Computed values

Within r2SCAN with HSE06 band edges, terbium at the lanthanum position (Tb(La)) in monoclinic Ba2LaNbO6 (barium lanthanum niobium oxide) (#12) (at the allowed chemical potentials that minimize its formation energy) (remark: further charges may be stable) is found to have a formation energy in the 0 charge state with the Fermi level at the valence band maximum of 0.13 eV.